Simulation summary

* magnesium oxide: LDA+U theoretical smallest valence-to-conduction band gap at the same k-point 5.040 eV; vs experiment: band gap 7.8 eV (rock-salt, approximate)
* CaAgAuSiTe$_3$Se (P1): DFT (LDA) theoretical smallest valence-to-conduction band gap at the same k-point 0.990 eV